Computed values

PET-MAD-S 1.6 (machine-learned potential) run on ordered Si1.5Ge0.5C (100) surface [Pmn21], 4.7 Å thick film finished: surface energy = 1.97 J/m2
r2SCAN meta-GGA run on Ta4Ir5Zn (110) surface [P4/mmm], 8.1 Å thick film finished: surface energy = 2.84 J/m2
rev-vdW-DF2 run on VRh (101) surface [P4/mmm], 4.3 Å thick film (remark: doubtful: it includes the strain energy of another functional's geometry) finished: surface energy = 2.45 J/m2
r2SCAN meta-GGA run on HfTa3WC5 (110) surface [I4mm], 6.7 Å thick film finished: surface energy = 1.53 J/m2